compound  space group  case  theory  remark  result
the reaction NHNH* → 2 NH* on Ru(10-15)  -  -  rev-vdW-DF2  not checked against measurements  reaction energy E_rxn, non-interacting separate adsorbates -1.46 eV
the transition state of the gas-phase reaction Al(CH3CH(CH3)O)(CH3)2 + SiH(OSiH3)3 → Al(Si(OSiH3)3)(CH3)2 + CH3CH(CH3)OH  -  singlet path, step 2 of 2; second reactant: a molecular model of a hydride; surface modeled: silica  ωB97X-D3(BJ)  another of the model's groups binds in the highest saddle, which may lie too low  H–O distance (bond formed in the reaction) 0.99 Å; Mayer bond order of the H–O bond formed in the reaction 0.83
amorphous SiO2 surface carrying 4.1 × 10¹⁴ OH/cm²  -  band of the bend of OH bonded to Si (mixed with the Si-O stretch of OH bonded to Si; motion of the slab's own bonds; the 4th highest in wavenumber of 4 such; one mode per cell) at the reacting site before the step O-H* + SiMe2(NMe2)2 → O-SiMe(NMe2)2* + CH4, supercell cross-section 1.5 nm²  rev-vdW-DF2  not checked against measurements; one small patch, and a learned potential made the glass; less sure, as it couples to atoms that were held  infrared intensity I⊥ (per cell, field perpendicular to the surface plane) 15 km/mol
low-density non-crystalline InGaZnO4 (mass density 4.75 g/cm³)  -  O atom (bonded to 1 In, 1 Ga and 1 Zn at 1.81 to 2.08 Å), pristine structure from quench run 1  r²SCAN  such values missed their lab check; a learned potential made the glass  electric quadrupole coupling constant C_Q of the O-17 nucleus -4.25 MHz; asymmetry parameter of the nuclear quadrupole interaction 0.77
NH2/NH-terminated β-Si3N4(0001) (6.0 NH2 nm⁻², 6.0 NH nm⁻²)  -  band of the antisymmetric Si-N stretch of N bonded to two C and Si (one mode per cell) at the reacting site after the step N-H* + SiMe2(NMe2)2 → N-SiMe(NMe2)2* + CH4, supercell cross-section 1.5 nm²  r2SCAN+rVV10  the product may have lower forms  bond length averaged over the stretching bonds 1.736 Å; Cartesian spring constant between the bonded atoms along the internuclear axis 18.7 eV/Å²; proportion of the band due to the named motion 35 %
amorphous HfO2 with 6.7 F per nm²  -  aniline adsorbed, 1.19 nm² cell  transition-state theory on optB88-vdW//r2SCAN+rVV10  not checked against measurements; includes a rearrangement of the surface; one patch of a glass that a learned potential made; the slab has a lower form  activation energy of non-dissociative desorption at 250 °C (Arrhenius) 1.37 eV; log10 of the molecular desorption rate constant in s⁻¹ at 150 °C 1.2; log10 of the molecular desorption rate constant in s⁻¹ at 250 °C 4.3; log10 of the molecular desorption rate constant in s⁻¹ at 350 °C 6.4; log10 of the molecular desorption rate constant in s⁻¹ at 450 °C 7.9
amorphous In-Ga-Zn oxide (In:Ga:Zn = 1:3:2)  -  O atom (of a hydroxyl; neighbours Ga at 1.84 Å (which has 4 O), In at 2.17 Å (6 O); H at 0.997 Å; 1.0 Å from the defect) at interstitial H (charge +1; as a hydroxyl; nearest metals Zn at 2.4 Å, Ga at 2.4 Å, In at 2.7 Å, Zn at 3.1 Å and In at 3.1 Å)  r2SCAN with a full core hole  such values missed their lab check; a learned potential made the glass  shift in the O K-edge absorption threshold with respect to the same atom without the defect 1.74 eV; O K-edge XAS centroid shift vs. the same atom in the defect-free structure 1.05 eV
a-In-Zn-O (In:Zn = 1:5) containing an F_i defect  -  fluoride site in the -1 state, F bound to 3 Zn (2.06, 2.07, 2.08 Å), EF at the CB edge, vs. ½F2  HISS  a learned potential made the glass; not checked against measurements; one site in one model  formation energy in charge state -1 -4.06 eV
cleavage of fluorine from surface-bound CH3F, with CH3 and F both staying adsorbed, on NiSi2(111) terminated by silicon  -  -  rev-vdW-DF2  not checked against measurements  reaction energy E_rxn, non-interacting separate adsorbates -2.71 eV
gaseous Ru(CO)5  -  name: pentacarbonylruthenium  r2SCAN-D4//ωB97X-D3(BJ)  not checked against measurements  vertical ionisation energy (VIE) 8.68 eV; adiabatic ionization energy 7.79 eV; adiabatic electron affinity 1.01 eV; vertical detachment energy (VDE) of the anion 2.18 eV
Ni4Sc3Si4  Immm, No. 71  r²SCAN geometry, a < b < c setting  r2SCAN + Boltzmann transport with a constant relaxation time  this method missed its lab check on Hall coefficients for a constant mean free path; a component's sign depends on the scattering that is assumed  ordinary RH at 295 K (H ∥ a, low-field limit, negative if electron-like) 6.56 ×10⁻¹⁰ m³/C; ordinary RH at 295 K (H ∥ b, low-field limit, negative if electron-like) 4.10 ×10⁻¹⁰ m³/C; 295 K low-field ordinary Hall coefficient (B along c, electrons negative, holes positive) 1.29 ×10⁻¹⁰ m³/C; ordinary RH at 295 K (low-field limit, directional average, negative if electron-like) 3.98 ×10⁻¹⁰ m³/C
AlSrSi  P-6m2, No. 187  r2SCAN-relaxed structure  HSE06  -  ballistic conductance per unit area across the (0001) plane 0.295 ×10¹⁵ S/m²; ballistic conductance per unit area across the (10-10) plane 0.407 ×10¹⁵ S/m²; ballistic conductance per unit area across the (11-20) plane 0.403 ×10¹⁵ S/m²; ballistic conductance per unit area across the (10-11) plane 0.378 ×10¹⁵ S/m²
solution-phase reaction CH3C(O)OOH + SiF3(GeH3) → CH3COOH + SiF3(OGeH3) (solvent: water)  -  undissociated solutes at 1 mol L⁻¹ in pure water, no explicit solvent molecules  ωB97M-V/C-PCM//B3LYP-D4  checked against only a few measurements  free energy of reaction ΔGr (T = 25 °C) -468.8 kJ/mol
aqueous cleavage of the Si-O bond of SiF2-O in the ring SiF2O(SiH2O)2 (a cluster model of strained SiO2) by HF with H3O⁺  -  3 additional explicit water molecules, 1 M preassociated etchant, associative pathway  r2SCAN-D4/SMD//B3LYP-D4  this method missed its lab check  reactant-complex free energy at 25 °C, referenced to the free reactants 24.2 kJ/mol; first transition-state free energy with respect to infinitely separated reactants (silicon–fluorine bond formation and hydrogen transfer, 25 °C) 60.5 kJ/mol; Gibbs free energy of the first intermediate (adduct) relative to the separated reactants at 25 °C 50.1 kJ/mol; second-intermediate free energy referenced to the free reactants (adduct, 25 °C) 37.6 kJ/mol; ΔG of the product complex vs. separated reactants (25 °C) 13.0 kJ/mol
one Sn atom on free-standing monolayer 1H-MoS2 with a 21.8° tilt boundary of pentagons and heptagons, with Mo-Mo bonds  -  where it lands, in a periodic sheet of 120 atoms  HSE06+rVV10 on r2SCAN+rVV10 geometries  the cell has a second, opposite boundary  top filled electronic level, measured from the vacuum level on the side where the atom sits -5.65 eV; E_LUMO − E_vac (atom side) -4.95 eV
wurtzite GaN with Zn on 6.25% of the cation sites and W on 2.08% of the cation sites  -  stress-free, one quasi-random Ga44Zn3WN48 cell  HSE06  not checked against measurements  unit-cell edge length a 3.198 Å; unit-cell parameter c 5.190 Å
gas-phase reaction SnH3(OH) → SnH2(OH) + H  -  -  PBE0-D3(BJ)  -  r(Sn-H), leaving ligand, reactant geometry 1.711 Å; total bond order to the leaving ligand (Wiberg-Mayer analysis) 0.91; relaxed force constant of the cleaved bond, before cleavage 218 N/m; atoms-in-molecules (AIM) charge on the leaving ligand in the reactant -0.35 e; vertical electronic dissociation energy (unrelaxed fragments) 314 kJ/mol
V_O centre in the near-interface region of the SiO2/4H-SiC(11-20) system  -  z = 4.0 Å into a-SiO2 (z = 0 at interface 2), bonding neighbors: 2 Si  HSE06  one site in one model; shallow levels aren't counted  q(EF = E_VBM), 4H-SiC 2 e; equilibrium defect charge with EF aligned to the bottom of the conduction band of 4H-SiC 0.00 e
phosphosilicate glass (PSG) with P:Si = 1:8 (Si32P4O74 model)  -  one CO2 molecule, single-cell bottleneck in a ring containing 10 silicon and 10 oxygen atoms, center-to-nearest-atom distance 2.09 Å in the pristine glass, closest approach 2.52 Å between C and O  transition-state theory on r2SCAN+rVV10  not checked against measurements; the glass is a bond-switching model; may hold only below about 10^4 Pa; uncertain by an order of magnitude or more; a real film may be far more permeable  log10 of that cell's dilute-gas permeability in mol/(m s Pa) at 25 °C -27.7
VSi2  P6_222, No. 180  unsupported Ø 0.46 nm nanowire with [2-1-10] axial orientation, made, 6 atoms/cell, cell formula V2Si4  r²SCAN  this method missed its lab check on elements' work functions; magnetic here, unlike the bulk, perhaps spuriously; counted from a Fermi level inside its gap  work function Φ 4.53 eV
polar orthorhombic (Pca21) ZrO2 with Ce on 6.25% of the cation sites  -  (001) film at 0% biaxial strain, one quasi-random Zr30Ce2O64 cell, uniform polarization reversal with the polar and spacer layers swapping roles  LDA  the same calculation in r2SCAN+rVV10 missed its lab check; real films switch at far lower fields  intrinsic coercive field from the maximum slope of the switching path, forward 8.3 MV/cm; Ec,int from the path's maximum slope, backward direction 8.1 MV/cm
a-In–Ga–Zn–O with cation ratio In:Ga:Zn = 1:3:6  -  Zn atom (bonded to 4 O; 3.02 Å from the defect) at interstitial H (charge -1; as a hydroxyl; nearest metals Zn at 2.5 Å, Zn at 2.6 Å, In at 2.7 Å, Ga at 3.0 Å and Zn at 3.0 Å)  r²SCAN  not checked against measurements; a learned potential made the glass; it may ionize in a larger cell; metals trap two of the electrons, and in HSE06 such forms are almost never as stable as charge +1; includes a lasting rearrangement of the glass; without the cell's charged background, about 0.2 eV higher per unit of positive charge; with the core hole its sign may differ  initial-state contribution to the Zn 1s binding energy shift from the average over Zn atoms in the defect-free film -0.32 eV; initial-state Zn 1s core-level binding energy shift relative to the same atom in the defect-free structure -0.11 eV
gas-phase dissociative electron attachment e⁻ + AlH3(SMe2) → AlH2(SMe2) + H⁻  -  -  CCSD(T)//ωB97X-D3(BJ)  not checked against measurements  Eth (thermochemical, 0 K) 2.94 eV
(109)/[010] STGB in C11b WSi2  -  -  r²SCAN  not checked against measurements  EGB 2.083 J m-2; area-normalized excess volume 0.26 Å
N interstitial at the asymmetric Σ75 (3 -4 0)/(2 -11 10) grain boundary in bcc Mo (52.2°)  -  number 18 of 147 candidate sites, most stable first, ranked by a machine-learned force field, solute areal density 0.67 nm⁻²  GGA-PBEsol  not checked against measurements  segregation energy relative to the most stable bulk Mo site (negative = bound) -1.49 eV
Al(dmap)(CH3)2 adsorbed on Al-terminated θ-CuAl2(001)  -  dmap: 1-dimethylamino-2-propoxide  rev-vdW-DF2  this method missed its lab check  adsorption energy E_ads (negative = bound) -1.66 eV; formation energy w.r.t. Al(s) + CH4(g) + H2O(g) + NH3(g) + H2(g) 2.56 eV
LaF3 bulk phase  P-3c1  etch reaction LaF3(s) + H2O(g) → LaF2(OH)(g) + HF(g)  rev-vdW-DF2//r2SCAN+rVV10  only r2SCAN+rVV10 has a lab check's verdict  overall ΔE per removed atom 4.61 eV
gas-phase ligand exchange Ru(C2H5)Cp(CO)2 + AlCl3 → RuCpCl(CO)2 + Al(C2H5)Cl2  -  -  ωB97X-D3(BJ)  -  entropy of activation at 298 K and 1 bar (singlet pathway, from separated reactants) -177.3 J/(mol K); zero-point energy of the singlet transition state relative to the separated reactants -2.9 kJ/mol
a-In-Zn-O (cation ratio In:Zn = 1:1)  -  H atom (neighbours In at 1.82 Å (which has 5 O), In at 2.04 Å (5 O); nearest O at 2.37 and 2.43 Å) at interstitial H (charge -1; as H on metal; nearest metals In at 1.8 Å, In at 2.0 Å, In at 2.9 Å, In at 2.9 Å and In at 3.0 Å)  r²SCAN  such values missed their lab check, which had only other elements; a learned potential made the glass; usually not the lowest form at this charge  ²H quadrupolar coupling constant (C_Q) 0.043 MHz; asymmetry parameter of the nuclear quadrupole interaction 0.64
cyclo[CH2CH2CH2CH2CH2CH2CH2CH]* on Al/Ir-terminated IrAl(110)  -  -  rev-vdW-DF2  -  net charge of the adsorbed species by Bader analysis -0.16 e; ΔΦ_ads at an area of 1.02 nm² per adsorbate -0.76 eV; wavenumber of the stiffest harmonic adsorbate mode 2964 cm^-1
clean α-Al2O3(0001)  -  C atom (in C4H12NSi; bonded to 3 H and N; one of 2 alike) of the adsorbed product of the step SiMe2(NMe2)2 → SiMe2(NMe2)* + NMe2*, areal coverage of 0.73 per square nanometer  PBEsol ΔSCF on r2SCAN+rVV10 geometries  not checked against measurements; the product may have lower forms  C 1s core-level shift with respect to C bound to 3 H and N in gaseous bis(dimethylamino)dimethylsilane -0.33 eV
substitutional Ta at a site 1.2 Å below the Cu(110) surface  -  -  BEEF-vdW on rescaled rev-vdW-DF2 geometries  the same calculation in rev-vdW-DF2 missed its lab check on pure metals  substitution energy of Ta for Cu relative to bulk Ta and bulk Cu 1.28 eV; E_seg (vs. equivalent site 3.7 Å deep, negative when this site is preferred) 0.01 eV